First-principles data

4H-SiC(0001) surface with 1 ML OH (one per outermost Si atom), ordered monolayer of the silanetriol C2H8O3Si (O-H* + R-Si(OH)3 → O-Si(OH)2R* + H2O, R = ethyl), 3.49 molecules per square nanometre, with 2 in the computational cell
functional: rev-vdW-DF2
remark: on the hexagonally stacked one of this polytype's two terraces; the silanes aren't cross-linked
mean number of bonds to the surface: 1 per molecule
mean bond length from the molecule's Si to the surface's O: 1.67 Å

adsorbate-free rutile-type GeO2(110), ordered monolayer of the amine C6H7N (R-NH2 → RNH2*, R = phenyl), 2.8 molecules per square nanometre, with 1 in the computational cell
functional: rev-vdW-DF2
remark: sensitive to the slab's thickness
mean number of bonds to the surface: 1 per molecule
bond length from the molecule's N to the surface's Ge: 2.13 Å

Ge(100)-(2×1), with one H on each dimer atom, ordered monolayer of the alkene C9H10 (Ge-H* + R-CH=CH2 → Ge-CH2CH2R*, R = benzyl), 3.13 molecules per nm², 2 per cell
functional: rev-vdW-DF2
mean number of bonds to the surface: 1 per molecule
mean bond length from the molecule's C to the surface's Ge: 2.00 Å

pristine MgO(100), ordered monolayer of the carboxylic acid C7H6O2 (R-COOH → RCOO* + H*, R = phenyl, H* on a surface anion), 3.25 molecules per square nanometre, with 2 in the computational cell
functional: rev-vdW-DF2
mean number of bonds to the surface: 2 per molecule
mean bond length from the molecule's O to the surface's Mg: 2.09 Å

pristine (0001) face of the α polymorph of Al2O3, ordered monolayer of the carboxylic acid C7HF5O2 (R-COOH → RCOO* + H*, R = pentafluorophenyl, H* on a surface anion), 3.41 molecules per square nanometre, with 2 in the computational cell
functional: rev-vdW-DF2
mean number of bonds to the surface: 1.5 per molecule
mean bond length from the molecule's O to the surface's Al: 1.86 Å